Computed values

Calculations on rhombohedral SnPbLi$_2$Br$_6$ (space group #146) with r2SCAN+rVV10 yield a calculated smallest same-k valence-to-conduction gap with SOC of 2.80 eV. Calculations on TlHI2 (space group P21/c) with r2SCAN+rVV10 yield a calculated smallest same-k valence-to-conduction gap with SOC of 2.87 eV. With r2SCAN+rVV10, we obtain for SrHgRe2O8 (space group C2/m) a calculated smallest same-k valence-to-conduction gap with SOC of 2.81 eV. Calculations on monoclinic AlNaTeS (space group #9) with r2SCAN+rVV10 yield a calculated smallest same-k valence-to-conduction gap with SOC of 3.35 eV. With r2SCAN+rVV10, we obtain for monoclinic Re$_3$CsS$_4$Br$_2$ (space group #14) a calculated smallest same-k valence-to-conduction gap with SOC of 2.07 eV. With r2SCAN+rVV10, we obtain for orthorhombic ordered K$_{0.6}$Na$_{0.4}$I (space group #71) a calculated smallest same-k valence-to-conduction gap with SOC of 4.10 eV. Calculations on C4H5ON2I (space group P-1) with r2SCAN+rVV10 yield a calculated smallest same-k valence-to-conduction gap with SOC of 3.86 eV. With r2SCAN, we obtain for cubic PtRb$_2$H$_6$ (space group #225) a calculated smallest same-k valence-to-conduction gap with SOC of 4.27 eV.